| formula | space group | case | theory | work function [eV] |
|---|---|---|---|---|
| Nb2WMo8 | C2/m | (001) surface, 13.6 Å film | hybrid DFT (HSE06) | 3.6 |